Calculated properties

RPBE on r2SCAN+rVV10 geometries predicts that a shorted capacitor of wurtzite Zn0.67Mg0.33O (0001) between Ta-ended TaC(111) electrodes (8 cation planes thick, ordered alloy with zigzag chains of the rarer cation, rock-salt TaC strained to fit the film, single domain) (remark: the same calculation in r2SCAN+rVV10 missed its lab check; an interface reacted; a band edge is near the Fermi level in r2SCAN+rVV10, so carriers may spill into the film; includes any change in the interface's bonding) has an n-type SBH difference between polarization states (away from minus toward the electrode) of 0.25 eV. LDA on r2SCAN+rVV10 geometries gives a short-circuited Pd(001)/PbZr0.5Ti0.5O3(001)/Pd(001) capacitor with a tetragonal P4mm film (16 cation planes thick, ending in (Zr,Ti)O2 below and PbO above, ordered alloy, fcc Pd strained to fit the film, single domain, at the bottom electrode) (remark: the same calculation in r2SCAN+rVV10 missed its lab check; sensitive to the k-mesh; sensitive to spin; an interface reacted; includes any change in the interface's bonding) an n-type SBH difference between polarization states (away from minus toward the electrode) of 1.15 eV. TASK on r2SCAN+rVV10 geometries gives a zero-bias MIM junction of FE Hf0.5Zr0.5O2(001) (Pca2_1) with Mo(110) on both sides (8 cation planes thick, ordered alloy, bcc Mo strained to fit the film, abrupt single-domain model, polarization counted from cubic fluorite, with 1/2 N added for each outermost cation at its top interface, at the bottom electrode) (remark: the same calculation in r2SCAN+rVV10 missed its lab check; includes any change in the interface's bonding) an n-type SBH difference between polarization states (away from minus toward the electrode) of -0.02 eV. spin-polarized r2SCAN+rVV10 on geometries relaxed without spin gives a zero-bias junction of w-Al0.67Sc0.33N(0001) with Ti-terminated TiN(111) on both sides (8 cation planes thick, ordered alloy with zigzag chains of the rarer cation, rock-salt TiN strained to fit the film, abrupt single-domain model, with Mo in place of the metal of the electrode's first plane at its top interface, at the top electrode) (remark: the same calculation in r2SCAN+rVV10 missed its lab check; the electrode is strained by up to 5.6%; an electrode reconstructed; includes any change in the interface's bonding) an n-type SBH difference between polarization states (away from minus toward the electrode) of -0.82 eV. RPBE on r2SCAN+rVV10 geometries gives a zero-bias MIM junction of FE ZrO2(001) (Pca2_1) with W(110) on both sides (8 cation planes thick, bcc W strained to fit the film, abrupt single-domain model, polarization counted from cubic fluorite, with 1/2 O removed and 1/2 F added for each outermost cation at its top interface, at the bottom electrode) (remark: the same calculation in r2SCAN+rVV10 missed its lab check; includes any change in the interface's bonding) an n-type SBH difference between polarization states (away from minus toward the electrode) of -0.33 eV. PBEsol on r2SCAN+rVV10 geometries predicts that a shorted capacitor of polar (Pca21) Hf0.5Zr0.5O2 (001) between Ti-ended TiN(111) electrodes (8 cation planes thick, ordered alloy, rock-salt TiN strained to fit the film, single domain, polarization counted from cubic fluorite, with Ge in place of all the outermost cations at its top interface, at the bottom electrode) (remark: the same calculation in r2SCAN+rVV10 missed its lab check; an interface reacted; includes any change in the interface's bonding) has an n-type SBH difference between polarization states (away from minus toward the electrode) of 0.47 eV. RPBE on r2SCAN+rVV10 geometries gives a RuAl(110)/Pca2_1-Hf0.5Zr0.5O2(001)/RuAl(110) heterostructure under short-circuit boundary conditions (8 cation planes thick, ordered alloy, CsCl-type RuAl strained to fit the film, abrupt single-domain model, polarization counted from cubic fluorite, with 1/2 O added and 1/2 H added for each outermost cation at its top interface, at the top electrode) (remark: the same calculation in r2SCAN+rVV10 missed its lab check; includes any change in the interface's bonding) an n-type SBH difference between polarization states (away from minus toward the electrode) of -0.25 eV. PBEsol with a finer k-mesh on r2SCAN+rVV10 geometries gives the bottom W(110) / wurtzite Al0.67Sc0.33N (0001) / top Al(111) capacitor at short circuit (8 cation planes thick, ordered alloy with zigzag chains of the rarer cation, bcc W and fcc Al strained to fit the film, abrupt single-domain model, at the bottom electrode) (remark: the same calculation in r2SCAN+rVV10 missed its lab check; an electrode reconstructed; includes any change in the interface's bonding) an n-type SBH difference between polarization states (away from minus toward the electrode) of -0.54 eV. LDA on r2SCAN+rVV10 geometries predicts that FE PbZr0.5Ti0.5O3 (tetragonal, P4mm, (001) orientation) between the O-terminated (101) faces of two RuO2 electrodes shorted together (11 cation planes thick, ending in (Zr,Ti)O2, ordered alloy, rutile RuO2 strained to fit the film, abrupt single-domain model) (remark: the same calculation in r2SCAN+rVV10 missed its lab check; the electrode is strained by up to 5.5%; an electrode reconstructed; sensitive to spin; includes any change in the interface's bonding) has an n-type SBH difference between polarization states (away from minus toward the electrode) of 1.05 eV. RPBE on r2SCAN+rVV10 geometries predicts that a short-circuited W(110)/wurtzite Al0.67Sc0.33N(0001)/W(110) capacitor (8 cation planes thick, ordered alloy with zigzag chains of the rarer cation, bcc W strained to fit the film, abrupt single-domain model, with 1/3 N removed for each outermost cation at its top interface, at the top electrode) (remark: the same calculation in r2SCAN+rVV10 missed its lab check; includes any change in the interface's bonding) has an n-type SBH difference between polarization states (away from minus toward the electrode) of -0.16 eV. PBEsol on r2SCAN+rVV10 geometries predicts that a zero-bias MIM junction of FE ZrO2(001) (Pca2_1) with Ta(110) on both sides (film thickness 8 cation planes, BCC Ta electrodes strained to the film, sharp interfaces, single domain, cubic fluorite reference for P) (remark: the same calculation in r2SCAN+rVV10 missed its lab check; includes any change in the interface's bonding) has an n-type SBH difference between polarization states (away from minus toward the electrode) of -0.42 eV. TASK on r2SCAN+rVV10 geometries gives a short-circuited Pt(111)/wurtzite AlN(0001)/Pt(111) capacitor (8 cation planes thick, fcc Pt strained to fit the film, abrupt single-domain model, with 1/3 N removed for each outermost cation at its top interface, at the top electrode) (remark: the same calculation in r2SCAN+rVV10 missed its lab check; an electrode reconstructed; includes any change in the interface's bonding) an n-type SBH difference between polarization states (away from minus toward the electrode) of 1.76 eV. PBEsol with a finer k-mesh on r2SCAN+rVV10 geometries predicts that a shorted capacitor of polar (Pca21) Hf0.5Zr0.5O2 (111) between Ru(0001) electrodes (6 cation planes thick, ordered alloy, hcp Ru strained to fit the film, abrupt single-domain model, polarization counted from cubic fluorite, with Zn in place of all the outermost cations and 1 O removed for each outermost cation at its top interface, at the bottom electrode) (remark: the same calculation in r2SCAN+rVV10 missed its lab check; includes any change in the interface's bonding) has an n-type SBH difference between polarization states (away from minus toward the electrode) of -0.10 eV. RPBE on r2SCAN+rVV10 geometries predicts that a zero-bias MIM junction of FE HfO2(001) (Pca2_1) with Mo(110) on both sides (8 cation planes thick, bcc Mo strained to fit the film, abrupt single-domain model, polarization counted from cubic fluorite, with 1 O removed for each outermost cation at its top interface, at the top electrode) (remark: the same calculation in r2SCAN+rVV10 missed its lab check; includes any change in the interface's bonding) has an n-type SBH difference between polarization states (away from minus toward the electrode) of 0.93 eV. LDA on r2SCAN+rVV10 geometries predicts that a short-circuited Ni(001)/PbZr0.5Ti0.5O3(001)/Ni(001) capacitor with a tetragonal P4mm film (thickness 17 cation planes, (Zr,Ti)O2 terminal planes, ordered Zr/Ti alloy, electrode fcc Ni matched to the film lattice, ideal abrupt monodomain model) (remark: the same calculation in r2SCAN+rVV10 missed its lab check; carriers spilled into the film in r2SCAN+rVV10, so barriers and fields reflect a pinned band edge, not the interface; includes any change in the interface's bonding) has an n-type SBH difference between polarization states (away from minus toward the electrode) of 1.41 eV. PBEsol on r2SCAN+rVV10 geometries gives a short-circuited Pd(110)/wurtzite Al0.67Sc0.33N(0001)/Pd(110) capacitor (MFM stack with abrupt interfaces, single-domain FE of 8 cation layers, lower-fraction cation in ordered zigzag chains, FCC palladium strained to the FE lattice) (remark: the same calculation in r2SCAN+rVV10 missed its lab check; the electrode is strained by up to 5.6%; an electrode reconstructed; includes any change in the interface's bonding) an n-type SBH difference between polarization states (away from minus toward the electrode) of 0.70 eV. PBEsol on r2SCAN+rVV10 geometries predicts that a zero-bias MIM junction of FE HfO2(001) (Pca2_1) with W(110) on both sides (8 cation planes thick, bcc W strained to fit the film, abrupt single-domain model, polarization counted from cubic fluorite, with 1/2 O removed for each outermost cation at its top interface, at the bottom electrode) (remark: the same calculation in r2SCAN+rVV10 missed its lab check; includes any change in the interface's bonding) has an n-type SBH difference between polarization states (away from minus toward the electrode) of -0.61 eV. PBEsol with a finer k-mesh on r2SCAN+rVV10 geometries predicts that FE PbZr0.5Ti0.5O3 (tetragonal, P4mm, (001) orientation) between the O-terminated (101) faces of two IrO2 electrodes shorted together (11 cation planes thick, ending in PbO, ordered alloy, rutile IrO2 strained to fit the film, single domain) (remark: the same calculation in r2SCAN+rVV10 missed its lab check; the electrode is strained by up to 5.9%; an interface reacted; includes any change in the interface's bonding) has an n-type SBH difference between polarization states (away from minus toward the electrode) of 0.42 eV. PBEsol with a finer k-mesh on r2SCAN+rVV10 geometries gives a shorted capacitor of wurtzite AlN (0001) between Ru(0001) electrodes (8 cation planes thick, hcp Ru strained to fit the film, abrupt single-domain model, with 2/3 N added for each outermost cation at its top interface, at the bottom electrode) (remark: the same calculation in r2SCAN+rVV10 missed its lab check; includes any change in the interface's bonding) an n-type SBH difference between polarization states (away from minus toward the electrode) of -0.03 eV. TASK on r2SCAN+rVV10 geometries gives a short-circuited Nb(111)/wurtzite AlN(0001)/Nb(111) capacitor (8 cation monolayers, single-domain state, abrupt contacts to body-centred cubic Nb strained onto the film) (remark: the same calculation in r2SCAN+rVV10 missed its lab check; an electrode reconstructed; includes any change in the interface's bonding) an n-type SBH difference between polarization states (away from minus toward the electrode) of -0.28 eV. r2SCAN+rVV10 gives a shorted metal-ferroelectric-metal structure of Pca2_1 HfO2(001) with Ti-terminated TiN(111) as top and bottom electrodes (8 cation planes thick, rock-salt TiN strained to fit the film, abrupt single-domain model, polarization counted from cubic fluorite, with 1/2 O removed for each outermost cation at its top interface, at the bottom electrode) (remark: this method missed its lab check; electrons in the film probably pin an interface's barrier; includes any change in the interface's bonding) an n-type SBH difference between polarization states (away from minus toward the electrode) of -0.26 eV. r2SCAN+rVV10 predicts that FE PbTiO3 (tetragonal, P4mm, (001) orientation) between the O-terminated (110) faces of two IrO2 electrodes shorted together (11 cation planes thick, ending in PbO, rutile IrO2 strained to fit the film, single domain) (remark: this method missed its lab check; an electrode reconstructed; an interface reacted; includes any change in the interface's bonding) has an n-type SBH difference between polarization states (away from minus toward the electrode) of 0.38 eV and an effective screening length of 0.020 Å. LDA on r2SCAN+rVV10 geometries predicts that a shorted metal-ferroelectric-metal structure of Pca2_1 Hf0.5Zr0.5O2(001) with O-terminated RuO2(100) as top and bottom electrodes (8 cation planes thick, ordered alloy, rutile RuO2 strained to fit the film, abrupt single-domain model, polarization counted from cubic fluorite, with 1/2 O removed and 1/2 F added for each outermost cation at its top interface, at the top electrode) (remark: the same calculation in r2SCAN+rVV10 missed its lab check; an electrode reconstructed; sensitive to spin; includes any change in the interface's bonding) has an n-type SBH difference between polarization states (away from minus toward the electrode) of 0.83 eV. PBEsol on r2SCAN+rVV10 geometries gives a shorted metal-ferroelectric-metal structure of Pca2_1 Hf0.5Zr0.5O2(001) with Ta-terminated TaN(111) as top and bottom electrodes (8 cation planes thick, ordered alloy, rock-salt TaN strained to fit the film, abrupt single-domain model, polarization counted from cubic fluorite, with 1 O removed for each outermost cation at its top interface, at the top electrode) (remark: the same calculation in r2SCAN+rVV10 missed its lab check; an electrode reconstructed; includes any change in the interface's bonding) an n-type SBH difference between polarization states (away from minus toward the electrode) of 0.84 eV. TASK on r2SCAN+rVV10 geometries predicts that ferroelectric orthorhombic (Pca2_1) Hf0.5Zr0.5O2(001) sandwiched between short-circuited Si-terminated CoSi2(001) electrodes (8 cation planes thick, ordered alloy, fluorite-type CoSi2 strained to fit the film, abrupt single-domain model, polarization counted from cubic fluorite, with 1/2 O removed and 1/2 N added for each outermost cation at its top interface, at the bottom electrode) (remark: the same calculation in r2SCAN+rVV10 missed its lab check; the electrode is strained by up to 5.1%; includes any change in the interface's bonding) has an n-type SBH difference between polarization states (away from minus toward the electrode) of 0.04 eV. TASK on r2SCAN+rVV10 geometries predicts that a shorted MIM structure with TiC(001) plates and a (001)-oriented P4mm PbZr0.5Ti0.5O3 insulator (17 cation planes thick, ending in PbO, ordered alloy, rock-salt TiC strained to fit the film, abrupt single-domain model) (remark: the same calculation in r2SCAN+rVV10 missed its lab check; the electrode is strained by up to 7.7%; a band edge is near the Fermi level in r2SCAN+rVV10, so carriers may spill into the film; includes any change in the interface's bonding) has an n-type SBH difference between polarization states (away from minus toward the electrode) of 1.72 eV. TASK on r2SCAN+rVV10 geometries gives a polar orthorhombic HfO2(111) thin film (space group Pca2_1) with gold (111) top and bottom electrodes shorted together (6 cation layers thick, fcc Au strained to match the film, abrupt interfaces, single domain, polarization referenced to cubic fluorite) (remark: the same calculation in r2SCAN+rVV10 missed its lab check; the electrode is strained by up to 7.7%; an electrode reconstructed; includes any change in the interface's bonding) an n-type SBH difference between polarization states (away from minus toward the electrode) of 0.67 eV. TASK on r2SCAN+rVV10 geometries gives a zero-bias MIM junction of FE HfO2(111) (Pca2_1) with Ru(0001) on both sides (6 cation planes thick, hcp Ru strained to fit the film, abrupt single-domain model, polarization counted from cubic fluorite, with 1/2 N added for each outermost cation at its top interface, at the top electrode) (remark: the same calculation in r2SCAN+rVV10 missed its lab check; includes any change in the interface's bonding) an n-type SBH difference between polarization states (away from minus toward the electrode) of -0.01 eV. PBEsol with a finer k-mesh on r2SCAN+rVV10 geometries predicts that a shorted metal-ferroelectric-metal structure of Pca2_1 HfO2(001) with V-terminated VN(111) as top and bottom electrodes (8-cation-layer film, NaCl-type VN coherently strained to it, single domain, atomically abrupt interfaces, cubic fluorite as the polarization reference) (remark: the same calculation in r2SCAN+rVV10 missed its lab check; includes any change in the interface's bonding) has an n-type SBH difference between polarization states (away from minus toward the electrode) of -0.49 eV. PBEsol with a finer k-mesh on r2SCAN+rVV10 geometries predicts that a shorted capacitor of tetragonal (P4mm) PbTiO3 (001) between Rh(001) electrodes (16 cation planes thick, ending in TiO2 below and PbO above, fcc Rh strained to fit the film, abrupt single-domain model, at the top electrode) (remark: the same calculation in r2SCAN+rVV10 missed its lab check; carriers spilled into the film in r2SCAN+rVV10, so barriers and fields reflect a pinned band edge, not the interface; includes any change in the interface's bonding) has an n-type SBH difference between polarization states (away from minus toward the electrode) of 0.04 eV. PBEsol on r2SCAN+rVV10 geometries predicts that a zero-bias MIM junction of FE Hf0.5Zr0.5O2(001) (Pca2_1) with W(110) on both sides (8 cation planes thick, ordered alloy, bcc W strained to fit the film, abrupt single-domain model, polarization counted from cubic fluorite, with V in place of all the outermost cations and 1/2 O added for each outermost cation at its top interface, at the bottom electrode) (remark: the same calculation in r2SCAN+rVV10 missed its lab check; sensitive to spin; includes any change in the interface's bonding) has an n-type SBH difference between polarization states (away from minus toward the electrode) of -0.39 eV. r2SCAN+rVV10 gives a shorted capacitor of polar (Pca21) Hf0.5Zr0.5O2 (001) on Ti-ended TiN(111) and under Nb-ended NbN(111) (8 cation planes thick, ordered alloy, rock-salt TiN and rock-salt NbN strained to fit the film, abrupt single-domain model, polarization counted from cubic fluorite, at the top electrode) (remark: this method missed its lab check; an electrode reconstructed; electrons in the film probably pin an interface's barrier; includes any change in the interface's bonding) an n-type SBH difference between polarization states (away from minus toward the electrode) of 0.68 eV.